[PET-OMat-S+D3(BJ) (machine-learned potential)] wurtzite AlN (P63mc, hexagonal), (0001) biaxial strain, ε = +2%: energy relative to the unstrained structure = 11.35 meV atom⁻¹, ⟨σ_∥⟩ (tension positive) = 8.401 GPa
[r2SCAN] PtS (P42/mmc, tetragonal), uniaxial strain ε = +3% along [001]: energy relative to the unstrained structure = 10.37 meV atom⁻¹, applied uniaxial stress (σ > 0 for tension) = 6.004 GPa
[PBE] GaAl3N4 (I-42m, tetragonal), (100) biaxial strain, ε = -3%: energy relative to the unstrained structure = 18.07 meV atom⁻¹, ⟨σ_∥⟩ (tension positive) = -9.131 GPa
[PBEsol] 2H-SiC (P63mc), -2.4% uniaxial strain along [0001]: energy relative to the unstrained structure = 10.25 meV atom⁻¹, applied uniaxial stress (σ > 0 for tension) = -13.22 GPa
[CHGNet 0.3.0 (machine-learned potential)] α-Zr, (0001) biaxial strain, ε = -1%: energy relative to the unstrained structure = 1.132 meV atom⁻¹, ⟨σ_∥⟩ (tension positive) = -0.941 GPa
[PBEsol] face-centered cubic Au, (110) biaxial strain, ε = +3% (remark: doubtful): energy relative to the unstrained structure = 17.43 meV atom⁻¹
[Stillinger-Weber (force field)] wurtzite ZnS, uniaxial strain ε = +0.5% along [0001]: energy relative to the unstrained structure = 0.092 meV atom⁻¹, applied uniaxial stress (σ > 0 for tension) = 0.306 GPa
[PET-MAD-S 1.6 (machine-learned potential)] hcp Ag (P63/mmc), +0.5% biaxial strain in the (0001) plane: energy relative to the unstrained structure = 0.418 meV atom⁻¹, ⟨σ_∥⟩ (tension positive) = 0.755 GPa